Simulation summary

[r2SCAN] HfTi3N4 (Pm-3m): net spin moment = 0.00 μ_B/atom
[r2SCAN] triclinic SnAu₂F₈ (P-1): net spin moment = 0.00 μ_B/atom
[r2SCAN] tetragonal Sn₄RuMn (I422) (remark: the magnetic order is undecided): net spin moment = 0.00 μ_B/atom
[r2SCAN] orthorhombic Ru₂Sc₇Te₂ (Imm2) (remark: the magnetic order is undecided): net spin moment = 0.13 μ_B/atom
[r2SCAN] MgPd6Sb (P4/mmm): net spin moment = 0.00 μ_B/atom
[HSE06] Sr2SmNbO6 (P21/c) (remark: 4f moments left out): net spin moment = 0.00 μ_B/atom
[r²SCAN+rVV10] GeB31N32 (Imm2): net spin moment = 0.00 μ_B/atom
[r²SCAN+rVV10] tetragonal AlMg₂AgSe₄ (I-42m): net spin moment = 0.00 μ_B/atom
[r²SCAN+rVV10] monoclinic NiY₅S₄ (C2/m): net spin moment = 0.00 μ_B/atom
[r2SCAN] Gd8Nb7VO32 (C2) (remark: the magnetic order is undecided): net spin moment = 0.00 μ_B/atom
[r²SCAN+rVV10] orthorhombic Bi₃LaO₄Br₄ (Amm2): net spin moment = 0.00 μ_B/atom
[r2SCAN] orthorhombic PbPdCa (Pnma): net spin moment = 0.00 μ_B/atom
[r2SCAN] Li2CuCo2O6 (C2/m) (remark: the magnetic order is undecided): net spin moment = 0.00 μ_B/atom
[r²SCAN+rVV10] monoclinic RhHg₇Cu₁₆Si₈Te₂₄S₈ (Cm): net spin moment = 0.00 μ_B/atom
[r2SCAN] tetragonal Pt₈La (I4/mmm): net spin moment = 0.00 μ_B/atom
[PBEsol] orthorhombic PtHfSi (Pnma): net spin moment = 0.00 μ_B/atom
[r²SCAN+rVV10] rhombohedral ScSbS₃ (R3m): net spin moment = 0.00 μ_B/atom
[r2SCAN] monoclinic YKP₂O₇ (C2/c): net spin moment = 0.00 μ_B/atom
[r²SCANh] monoclinic VSc₁₈Y₈N₂₇ (C2/m) (remark: the magnetic order is undecided): net spin moment = 0.04 μ_B/atom
[r²SCAN+U] Mg2VO4 (I41/amd) (remark: the magnetic order is undecided): net spin moment = 0.14 μ_B/atom
[r2SCAN] rhombohedral CoMo (R-3m) (remark: the magnetic order is undecided): net spin moment = 0.57 μ_B/atom
[r2SCAN] trigonal RhBa (P-3m1): net spin moment = 0.35 μ_B/atom
[HSE06+D3] orthorhombic GaLaSe₂ (Pmc2₁): net spin moment = 0.00 μ_B/atom
[r²SCAN+rVV10] CsHf4S8 (R-3m): net spin moment = 0.00 μ_B/atom